First-principles data

tetragonal HfPd2Cu (space group P4/mmm) was studied in LDA, where its electronic DOS in a window of about ±0.2 eV centered on the Fermi energy equals 0.319 states/eV per atom and its average electron speed at the Fermi level equals 6.133 10⁵ m/s.
Within PBEsol, rutile ruthenium dioxide is found to have an electronic DOS in a window of about ±0.2 eV centered on the Fermi energy of 0.586 states/eV per atom, a shear modulus (VRH average) of 97.32 GPa, a Young's modulus E in the Hill approximation of 262.2 GPa, a stiffness matrix element C11 of 314.6 GPa, a stiffness matrix element C12 of 271.1 GPa and a stiffness matrix element C13 of 217.2 GPa.
tetragonal Ga3BiTe2 (space group I4/mmm) was studied in AM05, where its electronic DOS in a window of about ±0.2 eV centered on the Fermi energy equals 0.361 states/eV per atom.
Within optB88-vdW, orthorhombic WAlO4 (space group Cmmm) ((001) in-plane biaxial strain of +0.75%) is found to have an electronic DOS in a window of about ±0.2 eV centered on the Fermi energy of 0.201 states/eV per atom.
rhombohedral CoPd5 (space group R32) was studied in r2SCAN, where its electronic DOS in a window of about ±0.2 eV centered on the Fermi energy equals 1.076 states/eV per atom, its spin polarization near the Fermi level equals -62.19 % and its max. atomic spin moment ms equals 2.377 μ_B.
Within mBEEF, orthorhombic AgCu5Sn2 (space group Pmm2) is found to have an electronic DOS in a window of about ±0.2 eV centered on the Fermi energy of 0.241 states/eV per atom.
Within LDA, VFeCoGa (space group F-43m) (+1.6% uniaxial strain along [001]) (remark: doubtful: the smearing may have much effect on the result) is found to have an electronic DOS in a window of about ±0.2 eV centered on the Fermi energy of 1.233 states/eV per atom, a spin polarization near the Fermi level of 22.64 % and a max. atomic spin moment ms of 0.260 μ_B.
Cu3Au-type Pt3Sn (+3.6% [110]/[001] shear strain) was studied in mBEEF, where its electronic DOS in a window of about ±0.2 eV centered on the Fermi energy equals 0.301 states/eV per atom, its average electron speed at the Fermi level equals 3.232 10⁵ m/s, its strain-induced change in total energy equals 4.667 meV atom⁻¹ and its shear stress σs equals 2.797 GPa.
Within PBEsol+SOC, orthorhombic Ta5VRhSb (space group Pmm2) is found to have an electronic DOS in a window of about ±0.2 eV centered on the Fermi energy of 1.223 states/eV per atom, a max. atomic spin moment ms of 0.360 μ_B and a maximum absolute m_orb over all atomic sites of 0.021 μ_B.
trigonal CoPtPd2Si5 (space group P3m1) (-1.5% uniaxial strain parallel to [0001]) was studied in PBEsol, where its electronic DOS in a window of about ±0.2 eV centered on the Fermi energy equals 0.411 states/eV per atom, its strain-induced change in total energy equals 1.025 meV atom⁻¹ and its longitudinal stress in uniaxial tension (+) or compression (−) equals -1.415 GPa.
Within PBEsol, trigonal ordered Ga0.25Al0.75As0.25Sb0.75 (space group P3m1) (+2% biaxial (10-10) strain at constant perpendicular cell length) (remark: doubtful: the k-mesh, or the interpolation on it, may be too coarse) is found to have an electronic DOS in a window of about ±0.2 eV centered on the Fermi energy of 0.037 states/eV per atom.
Within PBEsol, Hf2Nb2WC5 (space group R3m) (+0.8% biaxial strain in the (0001) plane) is found to have an electronic DOS in a window of about ±0.2 eV centered on the Fermi energy of 0.269 states/eV per atom, a strain-induced change in total energy of 2.754 meV atom⁻¹ and a mean in-plane normal stress in the tension-positive convention of 4.715 GPa.
Within r2SCAN, tetragonal TaPd6Al (space group P4/mmm) (+1% uniaxial strain parallel to [001]) is found to have an electronic DOS in a window of about ±0.2 eV centered on the Fermi energy of 0.135 states/eV per atom, a strain-induced change in total energy of 0.857 meV atom⁻¹ and a longitudinal stress in uniaxial tension (+) or compression (−) of 1.885 GPa.
Within r2SCAN, D019 WCo3 (space group P63/mmc) ((10-10) in-plane biaxial strain of -0.8%) is found to have an electronic DOS in a window of about ±0.2 eV centered on the Fermi energy of 0.605 states/eV per atom, a spin polarization near the Fermi level of 20.00 % and a max. atomic spin moment ms of 0.740 μ_B.
cubic MgIn7 (space group Fm-3m) was studied in AM05 (remark: doubtful), where its electronic DOS in a window of about ±0.2 eV centered on the Fermi energy equals 0.326 states/eV per atom.
Within PBEsol, diyttrium carbide electride ((10-10) in-plane biaxial strain of -1.5%) is found to have an electronic DOS in a window of about ±0.2 eV centered on the Fermi energy of 0.924 states/eV per atom, an average electron speed at the Fermi level of 2.287 10⁵ m/s, a strain-induced change in total energy of 4.057 meV atom⁻¹ and a mean in-plane normal stress in the tension-positive convention of -2.007 GPa.
Within SOGGA, cubic Mo3As (space group Pm-3n) (in the unit cell of Cr3As) is found to have an electronic DOS in a window of about ±0.2 eV centered on the Fermi energy of 0.454 states/eV per atom.
Within BLYP, rhombohedral W2CoAl3 (space group R-3m) ((0001) in-plane biaxial strain of +3%) is found to have an electronic DOS in a window of about ±0.2 eV centered on the Fermi energy of 0.318 states/eV per atom.
Within SCAN+rVV10, trigonal Ni2AuCuSn4 (space group P-3m1) is found to have an electronic DOS in a window of about ±0.2 eV centered on the Fermi energy of 0.398 states/eV per atom.
Within r2SCAN+SOC, PtPdAuGa (space group P4mm) is found to have an electronic DOS in a window of about ±0.2 eV centered on the Fermi energy of 0.285 states/eV per atom and an average electron speed at the Fermi level of 8.659 10⁵ m/s.
hexagonal Zr3Rh2Ga4 (space group P-6) (at 8 GPa) was studied in r2SCAN+SOC, where its electronic DOS in a window of about ±0.2 eV centered on the Fermi energy equals 0.302 states/eV per atom.
TiMo2SiN2 (space group P4mm) (on the lattice of CrMo2SiN2) was studied in LAK, where its electronic DOS in a window of about ±0.2 eV centered on the Fermi energy equals 0.827 states/eV per atom.
rhombohedral cupric oxide (CuO) (space group R3m) (+2.4% biaxial (0001) strain at constant perpendicular cell length) was studied in r2SCAN, where its electronic DOS in a window of about ±0.2 eV centered on the Fermi energy equals 1.259 states/eV per atom, its strain-induced change in total energy equals 11.06 meV atom⁻¹ and its mean in-plane normal stress in the tension-positive convention equals 6.690 GPa.
Within HSE06+D3(BJ), monoclinic NbSn2Se2S4 (space group C2/m) is found to have an electronic DOS in a window of about ±0.2 eV centered on the Fermi energy of 0.158 states/eV per atom.
HfZrCdC (space group Amm2) (+3.38% shear strain between [100] and [010]) was studied in r2SCAN, where its electronic DOS in a window of about ±0.2 eV centered on the Fermi energy equals 0.335 states/eV per atom, its strain-induced change in total energy equals 6.066 meV atom⁻¹ and its shear stress σs equals 3.312 GPa.
tetragonal HfPt2 (space group I4/mmm) was studied in PBEsol, where its electronic DOS in a window of about ±0.2 eV centered on the Fermi energy equals 0.583 states/eV per atom, its average electron speed at the Fermi level equals 4.211 10⁵ m/s, its shear modulus (VRH average) equals 44.42 GPa, its Young's modulus E in the Hill approximation equals 124.7 GPa and its Voigt-Reuss-Hill Poisson ratio ν_VRH equals 0.404.
Within SCAN+rVV10, WIr2 (space group C2/m) is found to have an electronic DOS in a window of about ±0.2 eV centered on the Fermi energy of 0.729 states/eV per atom.
Within LAK, Ca2HfNb3Ir4 (space group C222) is found to have an electronic DOS in a window of about ±0.2 eV centered on the Fermi energy of 0.350 states/eV per atom.
Within r2SCAN, trigonal TaFe2P2 (space group P-3m1) is found to have an electronic DOS in a window of about ±0.2 eV centered on the Fermi energy of 0.885 states/eV per atom.
Within LDA, Ti3Si (space group Fm-3m) (remark: doubtful: the smearing may have much effect on the result) is found to have an electronic DOS in a window of about ±0.2 eV centered on the Fermi energy of 1.474 states/eV per atom, a spin polarization near the Fermi level of -12.61 % and a max. atomic spin moment ms of 0.456 μ_B.
Within PBEsol, hexagonal hafnium monoxide (HfO) (space group P-62m) (-3% uniaxial strain parallel to [11-20]) is found to have an electronic DOS in a window of about ±0.2 eV centered on the Fermi energy of 0.023 states/eV per atom, a strain-induced change in total energy of 11.26 meV atom⁻¹ and a longitudinal stress in uniaxial tension (+) or compression (−) of -9.833 GPa.
orthorhombic TaNiSi3 (space group Cmmm) (in the unit cell of HfNiSi3) was studied in PBEsol, where its electronic DOS in a window of about ±0.2 eV centered on the Fermi energy equals 0.485 states/eV per atom.